Simulation summary

Within a mean-field microkinetic model on r2SCAN+rVV10//rev-vdW-DF2 (worse than guessing on published processes), thermal ALD of molybdenum films on Mo(111) from MoOCl4, with HCOOH as the second reactant (doses: 10 Pa for 2 s then 100 Pa for 10 s, with 5 s purges) (remark: this model missed its lab check; a real surface may go on oxidising; saturation is unsure, as dense layers rebuild the surface; etching; that may be false, as this functional puts deposition too far uphill) is found to have a net Mo growth per cycle (300 °C) of -3.4 atoms/nm² and a net Mo growth per cycle (400 °C) of -5.8 atoms/nm².
Within a mean-field microkinetic model on rev-vdW-DF2 (worse than guessing on published processes), Mo(C6H6)2-then-N2H4 thermal ALD of Mo2N on Mo/N-terminated β-Mo2N (001) (doses: 10 Pa for 2 s then 100 Pa for 10 s, with 5 s purges) (remark: this model missed its lab check; the model lacks some of a nitride's states, so a lack of growth may be false; the model has no sink for the precursor's carbon, so any that stays limits growth; saturation is unsure, as dense layers rebuild the surface; no growth of Mo2N; that may be false, as this functional puts deposition too far uphill; the lack of growth may be false, as a ligand can't leave in the model) is found to have a net Mo growth per cycle (100 °C) of 0.00 atoms/nm² and a net N growth per cycle (100 °C) of 0.00 atoms/nm².
a thermal MoO2Br2–Si3H8 ALD cycle for MoSi2 on the Mo/Si-terminated (110) face of tetragonal MoSi2 (doses: 10 Pa for 2 s then 100 Pa for 10 s, with 5 s purges) was studied in a mean-field microkinetic model on rev-vdW-DF2 (worse than guessing on published processes) (remark: this model missed its lab check; some by-products' volatility is assumed; no growth of MoSi2, with solid SiO2 favoured; that may be false, as this functional puts deposition too far uphill; not yet steady), where its net Mo growth per cycle (200 °C) equals 0.0086 atoms/nm² and its net Si growth per cycle (200 °C) equals 0.017 atoms/nm².